[GGA-PBEsol] NaSn3 (Pm-3m), +1.2% [001] uniaxial strain: DOS near E_F (about ±0.2 eV) = 0.433 states/eV per atom, strain energy per atom = 0.600 meV atom⁻¹, uniaxial tensile stress (negative in compression) = 0.446 GPa
[LDA] ordered In0.5Ga0.5Se0.25Te0.75 (Fmm2), under 1.5 GPa pressure: computed band-gap energy = 0.0 eV
[LDA] HfNbV2O8 (P2/m), +3% (001) biaxial strain: volume per atom = 11 Å³/atom
[GGA-PBE] ZnGeNAs (P3m1), under 2.5 GPa pressure: DOS near E_F (about ±0.2 eV) = 0.524 states/eV per atom